## NbMoN₂ (Pmma, no. 51), neutral interstitial N (Nᵢ), 32-atom cell
r2SCAN meta-GGA results
N(E) within ~0.4 eV of EF: 0.374 states/eV per atom

## NaTi5Se8 (C2/m), neutral Se vacancy (site 4 of 4), 28-atom cell
r2SCAN+SOC results
N(E) within ~0.4 eV of EF: 0.703 states/eV per atom

## ZrPt₆Ag (P4/mmm, no. 123)
DFT-LDA results
N(E) within ~0.4 eV of EF: 0.791 states/eV per atom

## Sn₃GeSi₁₀ (Cm, no. 8)
HSE06 hybrid DFT results
remark: doubtful: the average over energy may be far from the value at the Fermi level itself, and can even change the other way
N(E) within ~0.4 eV of EF: 0.049 states/eV per atom